Calculated properties

With r2SCAN, we obtain for an O atom (bonded to 3 Ga at 1.83 to 1.95 Å) in a-InGaZnO$_{4}$ model prepared by cooling at 270 K/ps (pristine structure from quench run 5) (remark: such values missed their lab check; a learned potential made the glass) a quadrupole coupling C_Q of ¹⁷O of 3.61 MHz and a field-gradient asymmetry η of 0.89.